Simulation summary

- InBi (F-43m): optB88-vdW calculated band gap 0.0 eV
- PbGe (#216): DFT (PBE) lattice constant a 6.442 Å, density 6.952 g/cm³, mean distance to the nearest neighbour 2.789 Å, shortest distance between two atoms 2.789 Å
- Al3Ga3AsSb5 (#1), neutral As-on-Sb antisite (site 3 of 5), 24-atom supercell, referenced to the pure elements: r2SCAN+D3(BJ)-ATM formation energy -0.6 eV
- Mn2CaP2 (#164), (11-20) slab, 7.5 Å thick layer: DFT (PBE) work function 3.3 eV